amorphous InGaZnO4 of low density (4.75 g/cm³), O atom (neighbours Zn at 1.84 Å (which has 4 O), In at 2.04 Å (5 O), In at 2.05 Å (5 O)), defect-free, quenched sample 1, 1 eV broadening, energy scale calibrated to ZnO's measured peak; r2SCAN with half a core hole (remark: not checked against measurements; a learned potential made the glass); O K-edge absorption cross section at the 1st of 3 peaks 0.86 Mb; σ_peak (O K-edge, 2nd of 3 peaks) 0.73 Mb; O K-edge XANES intensity at the top of peak 3 of 3 (as a cross section) 0.54 Mb